Calculated properties

Crystal	Space group	Case	Theory	Mean outward NN displacement Δr around the defect [Å]	Maximum atomic displacement in the host lattice [Å]
GeSe	Pnma	neutral point defect V_{Ge}, (100)-oriented, in-plane biaxial strain of +2%, supercell size 32 atoms	rVV10	-0.101	0.357
zinc-blende BeS	F-43m	neutral Be vacancy, 54-atom cell	r2SCAN	0.079	0.079
C2Hf2NTi	I4mm	neutral point defect V_{Hf} (next to 5 C and 1 N), 30 atoms/cell	r2SCAN	0.072	0.153
ordered MoS0.5Se1.5	P-1	neutral point defect V_{Se} (site 3 of 3), 24 atoms/cell	rev-vdW-DF2	-0.045	0.054
C3GeSi4	P-43m	neutral point defect Si_{Ge}, 32 atoms/cell	PBE	-0.022	0.022
ordered W0.5Mo0.5Se2	P-6m2	neutral point defect V_{Mo}, (0001)-oriented, in-plane biaxial strain of -1.2%, supercell size 24 atoms	PBE+D3(BJ)	-0.080	0.081
AlInO4Zn	R3m	neutral point defect V_{Zn}, 49 atoms/cell	PBE	0.137	0.158
L12 Pd3Pt	Pm-3m	neutral point defect Pd_{Pt}, 32 atoms/cell	PBEsol	0.002	0.002